{"formula": "ErCo2Si2", "sg": "I4/mmm", "xc": "r²SCAN", "incompressibility [GPa]": 164}
{"formula": "Sc4GaS2", "sg": "Cmcm", "xc": "r²SCAN", "incompressibility [GPa]": 90}
{"formula": "cubic WSnCu6S8", "sg": "F-43m", "xc": "r²SCAN", "incompressibility [GPa]": 64}
{"formula": "YbCu4In", "sg": "F-43m", "xc": "r²SCAN", "incompressibility [GPa]": 108, "observed": "bulk modulus 100 GPa (300 K)"}
{"formula": "hexagonal LaSiB", "sg": "P-6m2", "xc": "r²SCAN", "incompressibility [GPa]": 116}
{"formula": "Ca2MgPN", "sg": "P4/mmm", "xc": "r²SCAN", "incompressibility [GPa]": 77}
{"formula": "CrV2O6", "sg": "P42/mnm", "xc": "r²SCAN+U", "incompressibility [GPa]": 219}
{"formula": "monoclinic PuKP2S7", "sg": "P21/c", "xc": "r²SCAN", "incompressibility [GPa]": 23}
{"formula": "AuGe2", "sg": "Pnnm", "xc": "r²SCAN", "incompressibility [GPa]": 84}
{"formula": "TbMn4Al8", "sg": "I4/mmm", "xc": "r²SCAN", "incompressibility [GPa]": 96}
{"formula": "triclinic C5H15NO7P2", "sg": "P-1", "xc": "r²SCAN+rVV10", "incompressibility [GPa]": 22}
{"formula": "tetragonal FeMn3N4", "sg": "I-42m", "xc": "r²SCAN", "incompressibility [GPa]": 154}
{"formula": "monoclinic Sc6AsP2Se3", "sg": "C2/m", "xc": "r²SCAN", "incompressibility [GPa]": 92}
{"formula": "monoclinic Mn2NiAg2S6", "sg": "C2/m", "xc": "r²SCAN", "incompressibility [GPa]": 47}
{"formula": "tetragonal Ga2Rh3W", "sg": "P4/mmm", "xc": "r²SCAN", "incompressibility [GPa]": 245}
{"formula": "monoclinic Au3Pt2La2", "sg": "C2/m", "xc": "r²SCAN", "incompressibility [GPa]": 106}